DFT results

gas-phase ligand exchange Ir(EtCp)(chd) + AlH3 → IrH(chd) + AlH2(EtCp), chd: 1,3-cyclohexadiene; transition-state theory with Eckart tunneling on PW6B95-D3(BJ)//ωB97X-D3(BJ) (remark: not checked against measurements; in ωB97M-V at 300 °C it's limited by the products' separation, so only an upper bound); log10 k at 100 °C (high-pressure limit, k in cm³ molecule⁻¹ s⁻¹) -28.0; log10 k at 200 °C (high-pressure limit, k in cm³ molecule⁻¹ s⁻¹) -23.4; log10 k at 300 °C (high-pressure limit, k in cm³ molecule⁻¹ s⁻¹) -20.4; log10 k at 400 °C (high-pressure limit, k in cm³ molecule⁻¹ s⁻¹) -18.3
gas-phase ligand-exchange reaction PtCl₂(CO)₂ + SiH₃N(CH₃)₂ → Pt(N(CH₃)₂)Cl(CO)₂ + SiH₃Cl; transition-state theory with Eckart tunneling on PBE0-D3(BJ)//ωB97X-D3(BJ) (remark: not checked against measurements); log10 k at 100 °C (high-pressure limit, k in cm³ molecule⁻¹ s⁻¹) -23.5; log10 k at 200 °C (high-pressure limit, k in cm³ molecule⁻¹ s⁻¹) -22.1; log10 k at 300 °C (high-pressure limit, k in cm³ molecule⁻¹ s⁻¹) -21.1; log10 k at 400 °C (high-pressure limit, k in cm³ molecule⁻¹ s⁻¹) -20.4